First-principles data

[hybrid DFT (HSE06)] In2MgSr2 in P4/mbm, Sn_In center, 1 out of 12: substitutional energy = -0.5 eV
[r2SCAN+rVV10] As2Ga4NP in I-42m, Ge_Ga center, 1 out of 16 (remark: doubtful): substitutional energy = 1.4 eV
[HSE06+D3(BJ)] MoSSe9Ta4 in Cm, As_Se center (site 9 of 9), 1 out of 27: substitutional energy = 1.6 eV
[hybrid DFT (HSE06)] LiCuAl2Se4 in I-42m, Ga substituting for Al, 1 in 8 (remark: doubtful: it includes the strain energy of another functional's geometry): substitutional energy = 0.8 eV
[DFT (LDA)] ordered Sn0.2Si0.8 in C2/c, P_Si center (site 2 of 4), 1 out of 24 (remark: doubtful: it includes the strain energy of another functional's geometry): substitutional energy = 0.0 eV
[r2SCAN-L] Cd2Ge2Sr in I4/mmm, Sb_Ge center, 1 out of 10 (remark: doubtful: it includes the strain energy of another functional's geometry): substitutional energy = -0.1 eV
[SevenNet-0 (machine-learned potential)] SeTa2 in P4/nmm, Ru_Ta center (13-fold site), 1 out of 16 (remark: doubtful: it includes the strain energy of another functional's geometry): substitutional energy = 0.0 eV
[vdW-DF-C09] AgCuGeHgTe4 in I-4, Cd_Hg center, 1 out of 5 (remark: doubtful: it includes the strain energy of another functional's geometry): substitutional energy = -0.2 eV
[r2SCAN+SOC] ordered Rb0.5K0.5MgH3 in P4/mmm, Cs_K center, 1 out of 4: substitutional energy = 0.5 eV
[DFT (PBEsol)] Ta3Mo13 in Amm2, Nb substituting for Ta (site 1 of 2), 1 in 6: substitutional energy = 0.2 eV
[MACE-MPA-0 (machine-learned potential)] H5K3Pd in P4/mbm, Ba_K center (10-fold site), 1 out of 12: substitutional energy = -0.8 eV
[rVV10] HfSSe3Ta in P3m1, F_S center, 1 out of 4: substitutional energy = -1.5 eV
[rev-vdW-DF2] 4Hc-Se2Ta, I_Se center (site 2 of 4), 1 out of 24 (remark: doubtful: it includes the strain energy of another functional's geometry): substitutional energy = 0.1 eV
[DFT (PBEsol)] ilmenite-type GeO3Zn in R-3, Cr_Zn center, 1 out of 8: substitutional energy = 0.8 eV
[hybrid DFT (HSE06)] AuGa3Mg3Pd2 in P-62m, In_Mg center, 1 out of 9: substitutional energy = 0.5 eV
[DFT (PBEsol)] Al4Ir2RhTi in R-3m, In_Al center (8-fold site), 1 out of 16 (remark: not the ground state): substitutional energy = 1.6 eV
[DFT (PBEsol)] MgCo in Fd-3m, Cu substituting for Co (site 1 of 2), 1 in 12: substitutional energy = 0.1 eV
[r2SCAN+SOC] CuNi2Ti in Pmmn, Zr_Ti center, 1 out of 8 (remark: doubtful: it includes the strain energy of another functional's geometry): substitutional energy = 0.2 eV
[PET-OMat-S (machine-learned potential)] Pd2Ta in Immm, Co_Pd center, 1 out of 18: substitutional energy = 0.8 eV
[r2SCAN+rVV10] CoIr2Mn in P4/mmm, Fe_Mn center, 1 out of 8 (remark: doubtful: the run may have ended in a false, metastable or unconverged electronic or spin state): substitutional energy = 0.5 eV
[PET-MAD-S 1.6 (machine-learned potential)] Ag2GeTe4Zn in I-42m, Bi_Te center, 1 out of 16: substitutional energy = 1.1 eV
[hybrid DFT (HSE06)] zincblende MgSe, Ge_Mg center, 1 out of 27: substitutional energy = 3.3 eV
[DFT (r2SCAN)] AlCl6Fr2K in Fm-3m, Na_K center, 1 out of 4: substitutional energy = 0.4 eV
[SOGGA] Pd3InAs in P1, Ge substituting for In (site 1 of 2), 1 in 6 (remark: doubtful: it includes the strain energy of another functional's geometry): substitutional energy = 0.0 eV
[DFT (r2SCAN)] AlInN6Sc4 in P3m1, P_N center (site 1 of 6), 1 out of 24: substitutional energy = 3.9 eV
[SCAN+rVV10] AlGa2N3 in P31m, In_Ga center (site 1 of 2), 1 out of 12 (remark: doubtful: it includes the strain energy of another functional's geometry): substitutional energy = 1.6 eV
[DFT (PBEsol)] CoHf6Se2 in P31m, Br_Se center, 1 out of 6: substitutional energy = 2.1 eV
[hybrid DFT (HSE06)] ScPd5As in P4/mmm, Al substituting for As, 1 in 4: substitutional energy = -0.9 eV
[r2SCAN+SOC] LaRhSi in P2_13, Sn_Si center, 1 out of 8 (remark: doubtful: it includes the strain energy of another functional's geometry): substitutional energy = 0.8 eV
[rVV10] ordered Hf0.8Zr0.2SSe in P3m1, I_S center (site 2 of 5), 1 out of 15: substitutional energy = 0.8 eV
[DFT (r2SCAN)] ordered In0.5Ga0.5P in P-4m2, Si_Ga center (site 3 of 3), 1 out of 8: substitutional energy = 1.5 eV
[PET-OMat-S (machine-learned potential)] Np4O3S in Pm-3m, Br_S center, 1 out of 4: substitutional energy = 3.8 eV